{"compound": "HInS2", "space_group": "R3m", "method": "HSE06", "calculated Eg [eV]": 3.08}
{"compound": "zinc-blende AlSb", "system": "+1.5% equibiaxial strain in (110), other strain components zero", "method": "HSE06", "calculated Eg [eV]": 1.72, "measured": "unstrained AlSb (cubic, F-43m): band gap 1.62 eV (298 K)"}
{"compound": "CaTlN", "space_group": "P4/nmm", "method": "MS-B86bl", "calculated Eg [eV]": 0.00}
{"compound": "Sr2MgSe3", "space_group": "P-3m1", "system": "lattice fixed to that of Sr2MgS3", "method": "LDA", "calculated Eg [eV]": 1.50}
{"compound": "CsCl-type RhIn", "space_group": "Pm-3m", "system": "biaxially strained by +0.8% in the (110) plane", "method": "HISS", "calculated Eg [eV]": 0.00}
{"compound": "MgHgZn2Se4", "space_group": "P-4m2", "system": "-3% biaxial strain in the (001) plane", "method": "HSE06", "calculated Eg [eV]": 1.64}
{"compound": "Sc2O2S", "space_group": "P-3m1", "system": "+3% biaxial strain in the (0001) plane, other dimensions held", "method": "sX-LDA", "calculated Eg [eV]": 2.92}
{"compound": "RbMg4Bi3", "space_group": "P4/mmm", "method": "HSE06", "calculated Eg [eV]": 1.02}
{"compound": "HfAu4Al3", "space_group": "P4/mmm", "method": "HISS", "calculated Eg [eV]": 0.00}
{"compound": "CsPtH2", "space_group": "Cmcm", "method": "HSEsol", "calculated Eg [eV]": 0.00}
{"compound": "CaB2O4", "space_group": "Cccm", "method": "r²SCAN+rVV10", "calculated Eg [eV]": 6.06}
{"compound": "Li2NaInCl6", "space_group": "R3", "method": "HSE06", "calculated Eg [eV]": 5.12}
{"compound": "Sc2HfAlC", "space_group": "P4/mmm", "method": "PBEsol", "calculated Eg [eV]": 0.00}
{"compound": "Cs2SnCl3I", "space_group": "I4mm", "method": "LDA", "calculated Eg [eV]": 1.44}
{"compound": "MgCd3SeTe3", "space_group": "Pmm2", "system": "uniaxial strain ε = +1% along [010]", "method": "PBE0-1/3", "calculated Eg [eV]": 2.94}
{"compound": "AgBO2", "space_group": "I-42d", "method": "HSE06", "calculated Eg [eV]": 2.91}